{"compound": "ZnHg₂Te₃", "space_group": "No. 119", "system": "substitutional Sb on the Te site (Sb_Te) (next to 4 Hg), on 1 of 15 sublattice sites", "method": "r²SCAN+D4+SOC", "remark": "doubtful: it includes the strain energy of another functional's geometry", "substitution energy E_sub [eV]": 0.90}
{"compound": "K2BaBiH", "space_group": "P2/m", "system": "Cs substituting for Ba, 1 in 6", "method": "DFT-r2SCAN", "remark": "doubtful", "substitution energy E_sub [eV]": 1.24}
{"compound": "Ga₅CoSr", "space_group": "No. 123", "system": "substitutional Hf on the Sr site (Hf_Sr), on 1 of 4 sublattice sites", "method": "r²SCAN+SOC", "substitution energy E_sub [eV]": -1.15}
{"compound": "MoW₄Ta", "space_group": "No. 11", "system": "substitutional Ti on the Ta site (Ti_Ta), on 1 of 4 sublattice sites", "method": "rev-vdW-DF2", "remark": "doubtful: it includes the strain energy of another functional's geometry", "substitution energy E_sub [eV]": -0.10}
{"compound": "NaCl-type HfC", "system": "substitutional Ru on the Hf site (Ru_Hf), on 1 of 16 sublattice sites", "method": "DFT-HSE06", "substitution energy E_sub [eV]": 4.59}
{"compound": "Cu2ZnSnS4", "space_group": "I-42m", "system": "Sc substituting for Sn, 1 in 5", "method": "PET-OMat-S (machine-learned potential)", "substitution energy E_sub [eV]": -3.08}
{"compound": "famatinite Cu₃SbS₄", "system": "substitutional Na on the Cu site (Na_Cu) (site 1 of 2), on 1 of 12 sublattice sites", "method": "DFT-HSE06", "remark": "doubtful: it includes the strain energy of another functional's geometry", "substitution energy E_sub [eV]": -0.96}
{"compound": "GaAg₃Mg₄", "space_group": "No. 123", "system": "substitutional Zn on the Ag site (Zn_Ag) (site 2 of 2), on 1 of 12 sublattice sites", "method": "DFT-r2SCAN", "remark": "doubtful", "substitution energy E_sub [eV]": 0.41}
{"compound": "Al₅InP₆", "space_group": "No. 21", "system": "substitutional Si on the P site (Si_P) (next to 3 Al and 1 In), on 1 of 12 sublattice sites", "method": "DFT-PBEsol", "remark": "doubtful", "substitution energy E_sub [eV]": 2.25}
{"compound": "ZrHf₃S₂Se₆", "space_group": "No. 156", "system": "substitutional N on the S site (N_S) (site 1 of 2), on 1 of 8 sublattice sites", "method": "DFT-PBEsol", "remark": "doubtful: it includes the strain energy of another functional's geometry", "substitution energy E_sub [eV]": 1.00}
{"compound": "gamma-TaNO", "system": "substitutional Re on the Ta site (Re_Ta) (next to 3 N and 3 O), on 1 of 12 sublattice sites", "method": "DFT-PBEsol", "remark": "doubtful: it relaxed to a cell whose proportions differ from the given one's by over 8%", "substitution energy E_sub [eV]": 5.13}
{"compound": "ordered Sn₀.₁₂₅Ge₀.₈₇₅", "space_group": "No. 146", "system": "substitutional As on the Ge site (As_Ge) (site 1 of 3), on 1 of 28 sublattice sites", "method": "DFT (LDA)", "substitution energy E_sub [eV]": 0.02}
{"compound": "Pt₂Te₃", "space_group": "No. 12", "system": "substitutional Mg on the Pt site (Mg_Pt) (next to 3 Pt and 3 Te), on 1 of 12 sublattice sites", "method": "TM", "remark": "doubtful: it includes the strain energy of another functional's geometry", "substitution energy E_sub [eV]": 0.42}
{"compound": "SnZrSe₄", "space_group": "No. 31", "system": "substitutional Ta on the Zr site (Ta_Zr), on 1 of 4 sublattice sites", "method": "MACE-MPA-0 (machine-learned potential)", "remark": "doubtful: it includes the strain energy of another functional's geometry", "substitution energy E_sub [eV]": 1.27}
{"compound": "ZnCdMg₂Se₄", "space_group": "No. 156", "system": "substitutional Sb on the Cd site (Sb_Cd), on 1 of 4 sublattice sites", "method": "SevenNet-0 (machine-learned potential)", "substitution energy E_sub [eV]": 1.29}
{"compound": "Al₅NiPd₄", "space_group": "No. 123", "system": "substitutional Ge on the Al site (Ge_Al) (site 1 of 3), on 1 of 20 sublattice sites", "method": "DFT-r2SCAN", "substitution energy E_sub [eV]": 1.69}
{"compound": "Nb₂HfN₃", "space_group": "No. 187", "system": "substitutional C on the N site (C_N) (site 1 of 3), on 1 of 24 sublattice sites", "method": "PET-OMat-S (machine-learned potential)", "substitution energy E_sub [eV]": 1.28}
{"compound": "GaIn₅N₆", "space_group": "No. 146", "system": "substitutional P on the N site (P_N) (site 4 of 4), on 1 of 12 sublattice sites", "method": "DFT-PBEsol", "substitution energy E_sub [eV]": 0.74}
{"compound": "SnCu₂MgTe₄", "space_group": "No. 111", "system": "substitutional I on the Te site (I_Te), on 1 of 16 sublattice sites", "method": "DFT-HSE06", "remark": "doubtful: it includes the strain energy of another functional's geometry", "substitution energy E_sub [eV]": 0.20}
{"compound": "hexagonal TiBaO₃", "system": "substitutional W on the Ti site (W_Ti) (site 1 of 2), on 1 of 6 sublattice sites", "method": "AM05", "remark": "doubtful: it includes the strain energy of another functional's geometry", "substitution energy E_sub [eV]": 3.34}
{"compound": "Ag₃Ca₃As₂Sb", "space_group": "No. 157", "system": "substitutional Zn on the Ag site (Zn_Ag), on 1 of 18 sublattice sites", "method": "DFT-r2SCAN", "remark": "doubtful", "substitution energy E_sub [eV]": 0.80}
{"compound": "Mg2Th", "space_group": "Fd-3m", "system": "K substituting for Th, 1 in 8", "method": "DFT-PBEsol", "substitution energy E_sub [eV]": 1.21}
{"compound": "W₂NbTaSe₈", "space_group": "No. 156", "system": "substitutional In on the W site (In_W) (site 2 of 2), on 1 of 8 sublattice sites", "method": "optPBE-vdW", "remark": "doubtful: it includes the strain energy of another functional's geometry", "substitution energy E_sub [eV]": 3.57}
{"compound": "HfSrO₃", "space_group": "No. 62", "system": "substitutional In on the Hf site (In_Hf), on 1 of 8 sublattice sites", "method": "PET-OMat-S (machine-learned potential)", "substitution energy E_sub [eV]": 7.03}